DFT (r2SCAN) gives the Pt-Ga compound Pt5Ga (space group Cmmm, no. 65) an elastic constant (C11) of 308 GPa, an elastic constant (C12) of 215 GPa, an elastic constant (C13) of 225 GPa, an elastic constant (C22) of 317 GPa, an elastic constant (C23) of 215 GPa and an elastic constant (C33) of 310 GPa.